Computed values

InPdCa₂N [P4/mmm] was studied in PBEsol, where its V/N equals 19 A^3/atom.

CuNaC₂ [P4/mmm] was studied in r²SCAN, where its me* equals 0.34 m0.